Simulation summary

[HISS] hafnium on the aluminum site near the interface of a-HfO2 on a-Al2O3, 0.4 Å into the amorphous Al2O3 from interface 1, at a site bonded to 5 O, Fermi level at the VBM of amorphous HfO2, against hcp Hf and fcc Al (remark: one site in one model; not converged with the cell's size; a hybrid's energy for a metal is a doubtful reference; not checked against measurements): E^f (q = +1) = -3.82 eV, E^f (q = 0) = 1.22 eV, E^f (q = -1) = 6.37 eV
[rev-vdW-DF2] cyclo[CCH2CH2CHCHCH2CH2CH](ads) on Ir(100) (remark: this method missed its lab check; some starts fell apart, so it may be short-lived): formation energy relative to CH4(g) and H2(g) = 5.74 eV
[HISS] interstitial carbon near the interfaces of SiO2 with the two polar faces of 4H-SiC (model 3), 5.4 Å into the 4H-SiC from interface 2, the C face, (000-1), of 4H-SiC against SiO2, bonded to 1 C + 2 Si at charge +2, bonded to 4 Si at charge -2, Fermi level at the VBM of 4H-SiC, against graphite (remark: one site in one model; the defect moves or rebonds away from this site; its depth differs with its charge; not checked against measurements): E^f (q = -2) = 13.00 eV
[HISS] an Al vacancy near the interface of pseudomorphic Al0.5Ga0.5N on GaN(0001), 3.5 Å into the Al0.5Ga0.5N from interface 2, the N face, (000-1), of GaN against Al0.5Ga0.5N, at a site bonded to 4 N, Fermi level at the VBM of GaN, against fcc Al (remark: one site in one model; the defect moves or rebonds away from this site; not converged with the cell's size; a hybrid's energy for a metal is a doubtful reference; not checked against measurements): E^f (q = +4) = 6.91 eV, E^f (q = +3) = 7.22 eV
[r2SCAN] Ge on Si's site near the interface of SiO2 on Si0.75Ge0.25(110) strained to Si, 0.6 Å into the amorphous SiO2 from interface 1, at a site bonded to 4 O, Fermi level at the VBM of Si0.75Ge0.25, against Ge and Si (remark: one site in one model; not checked against measurements): E^f (q = 0) = 3.10 eV
[RPBE//rev-vdW-DF2] CH3CC* on Al-terminated Ni2Al3(10-11) (remark: the same calculation in rev-vdW-DF2 missed its lab check): formation energy relative to CH4(g) and H2(g) = 3.86 eV
[RPBE//rev-vdW-DF2] Al(CH3) adsorbed on Al/Rh-terminated RhAl(110) precovered with 9.9 Al per nm², 1.01 nm² cell (remark: the same calculation in rev-vdW-DF2 missed its lab check on clean surfaces): energy of formation from Al(s), CH4(g) and H2(g) = -0.02 eV, coverage-induced change in adsorption energy from the clean surface (positive if weaker) = 0.62 eV
[r²SCAN+rVV10//rev-vdW-DF2] SiH3SiHSiH3 on Si-terminated NbSi2(10-12) with 7.8 preadsorbed CH3O per nm², slab area 1.53 × 10⁻¹⁴ cm² per cell (remark: the same calculation in rev-vdW-DF2 missed its lab check on clean surfaces; the surface itself rearranges; the layer rearranges into a higher form than its reference, and a lower one may exist): formation energy relative to SiH4(g) and H2(g) = 0.67 eV
[RPBE//rev-vdW-DF2] CHOH on CO-precovered Mo(110) (7.1 CO/nm²), slab area 1.12 × 10⁻¹⁴ cm² per cell (remark: the same calculation in rev-vdW-DF2 missed its lab check on clean surfaces): formation energy relative to CH4(g), H2O(g) and H2(g) = 2.16 eV
[HISS] gallium on the silicon site near the interface of a-SiO2 on a-InGaZnO4, 5.7 Å into the amorphous SiO2 from interface 2, at a site bonded to 4 O, Fermi level at the VBM of amorphous InGaZnO4, against α-Ga and Si (remark: one site in one model; a hybrid's energy for a metal is a doubtful reference; not checked against measurements): E^f (q = +1) = 4.52 eV, E^f (q = 0) = 6.53 eV, E^f (q = -1) = 7.77 eV
[r²SCAN+rVV10//rev-vdW-DF2] PF2O on Rh(100) (remark: the same calculation in rev-vdW-DF2 missed its lab check): formation energy w.r.t. H2O(g) + PH3(g) + HF(g) + H2(g) = -3.66 eV
[optB88-vdW//rev-vdW-DF2] SiHI2 adsorbed on CsCl-type RuSi(110), Ru/Si termination, Si precoverage 14.4 nm⁻², slab area 0.97 × 10⁻¹⁴ cm² per cell (remark: the same calculation in rev-vdW-DF2 missed its lab check on clean surfaces): formation energy relative to HI(g), SiH4(g) and H2(g) = -2.44 eV, coverage-induced change in adsorption energy from the clean surface (positive if weaker) = 1.00 eV
[DD-PBE0] O_i defect in amorphous In-Ga-Zn oxide, cation ratio In:Ga:Zn = 2:1:2, site hosting a peroxide anion at net defect charge 0, cation–O distances 1.95 Å (Zn) and 2.14 Å (In) for one atom, 2.17 and 2.34 Å (both In) for the other, electron chemical potential at the CBM, ½O2 reference state (remark: a learned potential made the glass; not checked against measurements, and a related check on crystals missed; one site in one model): defect formation energy E^f[X^q] for q = -2 = -1.11 eV
[HSE06] Al vacancy near the SiO2/Al0.25Ga0.75N interface, polar faces of Al0.25Ga0.75N, 0.6 Å into the Al0.25Ga0.75N from interface 1, the metal face, (0001), of Al0.25Ga0.75N against SiO2, at a site bonded to 3 N + 1 O, Fermi level at the VBM of Al0.25Ga0.75N, against fcc Al (remark: one site in one model; includes a wider rearrangement of the stack; a hybrid's energy for a metal is a doubtful reference; not checked against measurements): E^f (q = +2) = 4.08 eV, E^f (q = +1) = 5.76 eV
[r²SCAN+rVV10//rev-vdW-DF2] PFO on Co(0001) (remark: the same calculation in rev-vdW-DF2 missed its lab check): formation energy w.r.t. H2O(g) + PH3(g) + HF(g) + H2(g) = -1.93 eV
[optB88-vdW//rev-vdW-DF2] CH3CH* on Al-terminated NiAl(100) (remark: the same calculation in rev-vdW-DF2 missed its lab check): formation energy relative to CH4(g) and H2(g) = 0.71 eV